DFT results

LAK on r2SCAN geometries run on amorphous In-Ga-Zn-O (In:Ga:Zn = 1:3:2), O atom (bonded to 1 In, 2 Ga and 1 Zn; to 1 In, 1 Ga and 1 Zn without the defect; 3.85 Å from the defect) at an O vacancy (charge +2; the missing O was bonded to 1 In and 2 Ga; nearest metals Ga at 2.2 Å, In at 2.6 Å, Ga at 3.0 Å, Zn at 3.4 Å and In at 3.5 Å) (remark: such values missed their lab check; a learned potential made the glass; includes a lasting rearrangement of the glass; the sign means little, as η is near 1) finished: ¹⁷O quadrupole coupling constant (C_Q) = 2.12 MHz
DFT-r2SCAN run on amorphous InGaZnO4, O atom (bonded to 1 In, 2 Ga and 1 Zn; 2.93 Å from the defect) at an O vacancy (charge 0; the missing O was bonded to 1 In, 1 Ga and 1 Zn; nearest metals Zn at 1.7 Å, Ga at 1.7 Å, In at 2.5 Å, Ga at 2.6 Å and In at 2.9 Å) (remark: such values missed their lab check; a learned potential made the glass; includes a lasting rearrangement of the glass; the sign means little, as η is near 1) finished: ¹⁷O quadrupole coupling constant (C_Q) = -2.04 MHz, EFG asymmetry parameter η = 0.96
HSE06 on r2SCAN geometries run on amorphous In-Ga-Zn-O (In:Ga:Zn = 4:2:3), O atom (bonded to 3 In; 3.66 Å from the defect) at an O vacancy holding one H (charge -1; as H on metal; the missing O was bonded to 1 In, 1 Ga and 1 Zn; nearest metals Zn at 1.8 Å, In at 1.8 Å, In at 2.8 Å, In at 2.9 Å and Ga at 3.1 Å) (remark: such values missed their lab check; a learned potential made the glass; metals trap two of the electrons, and in HSE06 such forms are almost never as stable as charge +1; the sign means little, as η is near 1) finished: ¹⁷O quadrupole coupling constant (C_Q) = -4.28 MHz
HSE06 on r2SCAN geometries run on amorphous In-Ga-Zn-O (In:Ga:Zn = 2:1:3), O atom (bonded to 3 In and 1 Zn; 3.10 Å from the defect) at an O vacancy (charge 0; the missing O was bonded to 1 In, 1 Ga and 2 Zn; nearest metals Ga at 1.7 Å, In at 1.9 Å, Zn at 2.0 Å, Zn at 2.6 Å and Ga at 2.8 Å) (remark: such values missed their lab check; a learned potential made the glass; it may ionize in a larger cell) finished: ¹⁷O quadrupole coupling constant (C_Q) = 3.07 MHz
HSE06 on r2SCAN geometries run on amorphous Ga2O3, O atom (bonded to 3 Ga; 3.54 Å from the defect) at interstitial H (charge +1; as a hydroxyl; nearest metals Ga at 2.3 Å, Ga at 2.3 Å, Ga at 2.8 Å, Ga at 2.8 Å and Ga at 3.2 Å) (remark: such values missed their lab check; a learned potential made the glass) finished: ¹⁷O quadrupole coupling constant (C_Q) = 6.50 MHz
DFT-r2SCAN run on amorphous In2O3, O atom (bonded to 4 In; 3.29 Å from the defect) at interstitial H (charge -1; as a hydroxyl; nearest metals In at 2.7 Å, In at 2.8 Å, In at 2.9 Å, In at 3.0 Å and In at 3.1 Å) (remark: such values missed their lab check; a learned potential made the glass; it may ionize in a larger cell; metals trap two of the electrons, and in HSE06 such forms are almost never as stable as charge +1) finished: ¹⁷O quadrupole coupling constant (C_Q) = -2.04 MHz, EFG asymmetry parameter η = 0.57
LAK on r2SCAN geometries run on amorphous In-Ga-Zn-O (In:Ga:Zn = 1:2:1), O atom (bonded to 1 In and 2 Ga; 3.36 Å from the defect) at an O vacancy (charge 0; the missing O was bonded to 3 Ga; nearest metals Ga at 1.5 Å, Ga at 1.7 Å, Ga at 2.6 Å, Ga at 3.4 Å and Zn at 3.4 Å) (remark: such values missed their lab check; a learned potential made the glass) finished: ¹⁷O quadrupole coupling constant (C_Q) = 4.31 MHz
LAK on r2SCAN geometries run on amorphous In-Zn mixed oxide with a molar In-to-Zn ratio of 2:1, O atom (bonded to 3 In and 1 Zn; to 4 In without the defect; 3.63 Å from the defect) at interstitial H (charge -1; as a hydroxyl; nearest metals Zn at 2.2 Å, In at 2.6 Å, Zn at 2.9 Å, In at 3.1 Å and In at 3.1 Å) (remark: such values missed their lab check; a learned potential made the glass; the structure isn't a minimum in HSE06; it may ionize in a larger cell; metals trap two of the electrons, and in HSE06 such forms are almost never as stable as charge +1; includes a lasting rearrangement of the glass) finished: ¹⁷O quadrupole coupling constant (C_Q) = 2.09 MHz